Calculated properties

Crystal  Symmetry  System  Method  Remark  Result
VW3S6Se2  #44  P-for-S substitution (P(S)) (next to 3 W), 1 of 12 replaced  HSE12s  -  density of states within about 0.4 eV of the Fermi level 0.286 states/eV per atom
Ta3B4  #71  In-for-Ta substitution (InTa) (7-fold site), 16.7% In substitution  DFT-LDA  -  density of states within about 0.4 eV of the Fermi level 0.229 states/eV per atom
Sr2RhCoSi2  P-4m2  neutral Co-on-Si antisite, 24-atom cell  vdW-DF  -  density of states within about 0.4 eV of the Fermi level 0.718 states/eV per atom; spin polarisation near the Fermi level -17.07 %; largest spin moment on one atom 1.680 μB
pentaniobium trisilicide (Nb5Si3)  #69  Sc-for-Nb substitution (ScNb) (4-fold site), 1 of 20 replaced  HSE03  -  density of states within about 0.4 eV of the Fermi level 0.293 states/eV per atom
Ti6ZnAs2  P31m  neutral As vacancy, 54-atom cell  r2SCAN+SOC  -  density of states within about 0.4 eV of the Fermi level 0.798 states/eV per atom
V5S4  #87  -  WC  -  density of states within about 0.4 eV of the Fermi level 0.651 states/eV per atom
trinickel phosphide (Ni3P)  #1  Cl-for-P substitution (ClP), 1 of 8 replaced  OFR2  -  density of states within about 0.4 eV of the Fermi level 0.729 states/eV per atom
Co6IrTa  #123  -  GGA-PBEsol  -  density of states within about 0.4 eV of the Fermi level 1.380 states/eV per atom; spin polarisation near the Fermi level 3.07 %; largest spin moment on one atom 0.920 μB
ZnPt5As  #123  -  r2SCAN meta-GGA  -  density of states within about 0.4 eV of the Fermi level 0.435 states/eV per atom
Mg3IrCu2  P-3m1  neutral Mg vacancy (next to 7 Cu, 1 Ir and 6 Mg), 48-atom cell  GGA-PBEsol  -  density of states within about 0.4 eV of the Fermi level 0.336 states/eV per atom
Y4AsP2  #11  neutral P antisite on the As site (PAs), 28-atom simulation cell  rev-vdW-DF2  -  density of states within about 0.4 eV of the Fermi level 0.605 states/eV per atom
Fe4Y3Si4  #217  -  HSE06 hybrid DFT  -  density of states within about 0.4 eV of the Fermi level 0.553 states/eV per atom
AlGa6AsSb6  #160  neutral As interstitial (As(i)), 42-atom simulation cell  GGA-PBEsol  -  density of states within about 0.4 eV of the Fermi level 0.139 states/eV per atom
GaAlPt2Mg  #42  -  GGA-PBEsol  -  density of states within about 0.4 eV of the Fermi level 0.372 states/eV per atom; energy of mixing from MgPt2Ga2 and MgPt2Al2 in the Pmmn structure -1.786 meV/atom
AuNb2Ti5  #139  W-for-Ti substitution (WTi) (next to 8 Ti), 1 of 20 replaced  BEEF-vdW  -  density of states within about 0.4 eV of the Fermi level 1.496 states/eV per atom
La6AuGa  C2/m  Li substituting for Au, 1 in 4  HSE06 hybrid DFT  doubtful: the cells may differ in a second way, such as a distortion that only some of them made, so their differences needn't come from the stated change  density of states within about 0.4 eV of the Fermi level 1.019 states/eV per atom
PdPt9Hf2  #123  -  r2SCAN meta-GGA  doubtful  density of states within about 0.4 eV of the Fermi level 0.790 states/eV per atom
GaLa3C  #12  -  GGA-PBEsol  -  density of states within about 0.4 eV of the Fermi level 0.799 states/eV per atom
AlZnY2  #38  -  HSE06 hybrid DFT  -  density of states within about 0.4 eV of the Fermi level 0.694 states/eV per atom
Cu11NiLa  #2  -  HSE03  -  density of states within about 0.4 eV of the Fermi level 0.283 states/eV per atom
Y2Co3Ge  R-3m  Zr substituting for Y, 1 in 8  GGA-PBEsol  -  density of states within about 0.4 eV of the Fermi level 1.077 states/eV per atom
NiV3Ta2  #166  neutral Ta vacancy (Vac(Ta)), 24-atom simulation cell  r2SCAN-L  -  density of states within about 0.4 eV of the Fermi level 1.125 states/eV per atom
In6NiRh5  #10  -  r2SCAN meta-GGA  -  density of states within about 0.4 eV of the Fermi level 0.402 states/eV per atom
IrTi3O  #63  -  r2SCAN meta-GGA  -  density of states within about 0.4 eV of the Fermi level 0.627 states/eV per atom